Computed values

At the HSE level, Li2AlBSe4 (C2) shows a lattice constant a of 8.146 Å, a lattice constant b of 9.847 Å, a lattice constant c of 5.760 Å, a density of 3.736 g/cm³, a mean distance to the nearest neighbour of 2.232 Å and a mean distance from B to its 4 nearest neighbours of 2.070 Å.
According to r2SCAN+SOC, a (110) slab of cubic LaYPdCu (F-43m) (7.5 Å slab) (remark: doubtful) has a density of states within about 0.2 eV of the Fermi level of 0.771 states/eV per atom.
At the r²SCAN level, MnCoAl (P4/nmm) shows a volume of 11 Å³ per atom.
At the SCAN+rVV10 level, a neutral Zr vacancy (next to 12 Co and 4 Zr) in monoclinic Zr3NbCo8 (Cm) (supercell size: 36 atoms, reference: pure elements) (remark: doubtful: it includes the strain energy of another functional's geometry) shows a formation energy of 1.7 eV.
According to LDA, monoclinic InClBr2 (C2) has a theoretical widest gap near the Fermi level of 2.425 eV and a theoretical gap between filled and empty levels of 2.425 eV.
According to HSE, SrMg2InSn (I4mm) has a theoretical band gap of 0.0 eV.
At the r²SCAN level, hexagonal MnFe2Co (P-6m2) (remark: doubtful) shows a lowest optical phonon at the zone centre (negative if imaginary) of -274.6 cm⁻¹.
At the HSE level, the (010) surface of InGaPAs (Pmm2) (18.3 Å film) shows a mean distance to the nearest neighbour of 2.471 Å, a distance between the film's outermost nuclei of 16.77 Å and a shortest distance between two atoms of 2.344 Å.
According to GGA-PBEsol, the (101) surface of PoGa2Se4 (I4/m) (9.7 Å film) has an electron affinity of 4.1 eV.
At the PET-OMat-S (machine-learned potential) level, a (010) slab of orthorhombic HfPtSi2 (Pmn21) (11.4 Å slab) shows a surface energy of 1.6 J/m².
At the PBEsol+DMFT level, monoclinic ordered RbCuMnTe0.5S1.5 (C2) (remark: not the ground state) shows a largest lasting moment of a d shell in the paramagnet of 4.720 μB and a largest instantaneous moment of a d shell of 4.750 μB.
According to HSE, a neutral Zr vacancy in orthorhombic ZrTi2N (Cmmm) (36-site supercell) has a density of states within about 0.4 eV of the Fermi level of 0.447 states/eV per atom.
At the HSE level, a (101) slab of tetragonal La4YGa5 (P4/mmm) (7.2 Å slab) shows a theoretical band gap of 0.0 eV.
At the optB88-vdW level, Cd substituting for Zn in monoclinic SrIrZnO5 (C2/c) (1 of 4 replaced) shows a density of states within about 0.4 eV of the Fermi level of 0.615 states/eV per atom, a spin polarisation near the Fermi level of -4.44 %, a net spin moment of the cell of 6.11 μB and a largest spin moment on one atom of 0.739 μB.
At the SevenNet-l3i5+D3(BJ) (machine-learned potential) level, Al substituting for Hg in monoclinic Cd2HgTe3 (Cc) (1 of 6 replaced) shows a substitution energy of -0.5 eV.
According to GGA-PBEsol, a (100) slab of orthorhombic ZnAlNO (Pca21) (13.7 Å slab) has an electron affinity of 3.9 eV.
At the r²SCAN level, the (001) surface of Sc6FeZn5 (Immm) (20.6 Å film) shows a density of states within about 0.2 eV of the Fermi level of 0.676 states/eV per atom.
At the PET-MAD-S 1.6 (machine-learned potential) level, monoclinic Hf6Ta2Si2GeC (C2) shows a formation energy of -0.5 eV per atom.
According to HSE, the (001) surface of Ge3Si2 (I41/amd) (7.0 Å film, hydrogen-capped) has a theoretical smallest direct gap of 2.532 eV.
According to r2SCAN+D3(BJ), a (001) slab of monoclinic CsTeSe3 (P21/c) (19.6 Å slab) has an electron affinity of 3.1 eV.
According to r²SCAN, the (110) surface of SrCaO2 (P4/mmm) (12.4 Å film) has an electron affinity of 0.8 eV.
According to LDA, a neutral C vacancy (site 1 of 3) in monoclinic V6C5 (C2/m) (33-atom host supercell, C-rich regime) (remark: doubtful: it includes the strain energy of another functional's geometry) has a formation energy of 1.9 eV.
At the r²SCAN level, monoclinic WIr3Co2 (C2/m) shows a shortest distance between two atoms of 2.567 Å.
At the r²SCAN level, Li substituting for Zn (site 1 of 3) in trigonal CaZn7O8 (P3m1) (14.3% Li doping) (remark: doubtful) shows a net spin moment of the cell of 0.409 μB and a largest spin moment on one atom of 0.053 μB.